Task: estimate the r2SCAN+rVV10 result for rhombohedral Rb3Au3Sb2 [R-3m].
Answer: formation energy -0.5 eV per atom

Q: What does r2SCAN+rVV10 give for NaTlB2S6 [P-1]?
A: The formation energy is -0.6 eV per atom.

Q: What does r2SCAN+rVV10 give for CsHgScSe3 [P21/m]?
A: The formation energy is -1.3 eV per atom.

Q: What does hybrid DFT (HSE06) give for orthorhombic LiHf2N3 [Cmcm]?
A: The formation energy is -1.6 eV per atom.

Q: What does r2SCAN+rVV10 give for rhombohedral Ti2CO [R-3m]?
A: The formation energy is -1.9 eV per atom.

Q: What does DFT (PBEsol) give for rhombohedral K2MoS2 [R-3]?
A: The formation energy is -0.7 eV per atom.

Task: estimate the DFT (r2SCAN) result for orthorhombic Cs2PtP2 [Pmma].
Answer: formation energy -0.6 eV per atom

Task: estimate the DFT (r2SCAN) result for SrPdN [P42/mmc].
Answer: formation energy -0.6 eV per atom

Q: What does r2SCAN+rVV10 give for SiTe [Cmc21]?
A: The formation energy is 0.0 eV per atom.

Task: estimate the DFT (r2SCAN) result for Sr2Rh3As [R-3m].
Answer: formation energy -0.6 eV per atom

Q: What does r2SCAN+rVV10 give for orthorhombic Cs2TeSeS [Pnma]?
A: The formation energy is -1.0 eV per atom.

Q: What does r2SCAN+rVV10 give for KVOBr2 [P4/mmm]?
A: The formation energy is -1.8 eV per atom.

Task: estimate the DFT (r2SCAN) result for rhombohedral KTa3O5F6 [R32].
Answer: formation energy -3.3 eV per atom

Task: estimate the DFT (r2SCAN) result for rhombohedral KBe2(CO3)2F [R3].
Answer: formation energy -2.2 eV per atom

Task: estimate the DFT (r2SCAN) result for hexagonal RhBO3 [P6322].
Answer: formation energy -1.7 eV per atom

Task: estimate the DFT (r2SCAN) result for hexagonal ScTcSi [P-62m].
Answer: formation energy -0.8 eV per atom

Task: estimate the optB86b-vdW result for hexagonal potassium antimonide.
Answer: formation energy -0.5 eV per atom
Experiment gives it a formation enthalpy of -188 kJ/mol, or -0.487 eV/atom (hexagonal DO18, 298 K).

Q: What does r2SCAN+D4 give for Zn2(SeO3)Cl2 [P21/c]?
A: The formation energy is -1.3 eV per atom.

Q: What does DFT (r2SCAN) give for BeSiP2 [I-42d]?
A: The formation energy is -0.5 eV per atom.

Task: estimate the DFT (r2SCAN) result for trigonal yttrium titanium tantalate (YTiTaO6) [P312].
Answer: formation energy -3.5 eV per atom

Task: estimate the DFT (r2SCAN) result for tetragonal BaTaOsP2 [I-4m2].
Answer: formation energy -0.8 eV per atom

Task: estimate the r2SCAN+rVV10 result for rhombohedral TlAsO3 [R-3].
Answer: formation energy -1.3 eV per atom

Q: What does DFT (r2SCAN) give for tetragonal Sr3In2 [I4/mmm]?
A: The formation energy is -0.5 eV per atom.

Task: estimate the r2SCAN+rVV10 result for orthorhombic ordered Ta0.5Nb2.5Te2 [Cmmm].
Answer: formation energy -0.4 eV per atom

Q: What does DFT (r2SCAN) give for orthorhombic TaVO5 [Pnma]?
A: The formation energy is -2.8 eV per atom.

Task: estimate the r2SCAN+rVV10 result for tetragonal RbTl2BrCl2 [P4/mmm].
Answer: formation energy -1.5 eV per atom

Q: What does DFT (r2SCAN) give for tetragonal ThIrSi3 [I4mm]?
A: The formation energy is -0.9 eV per atom.

Task: estimate the DFT (r2SCAN) result for orthorhombic Ta2NbN3S3 [Pmmn].
Answer: formation energy -1.1 eV per atom

Q: What does DFT (r2SCAN) give for B2 ReAl?
A: The formation energy is 0.0 eV per atom.

Task: estimate the r2SCAN+rVV10 result for γ′-vanadium pentoxide.
Answer: formation energy -2.5 eV per atom
As measured, V2O5 (Pmmn) has a formation enthalpy of -1558 kJ/mol (298 K).

Task: estimate the r2SCAN+rVV10 result for orthorhombic potassium tribromide (KBr3) [Pbcn].
Answer: formation energy -1.0 eV per atom

Q: What does DFT (r2SCAN) give for monoclinic RbLiHfTe3 [P21/m]?
A: The formation energy is -1.2 eV per atom.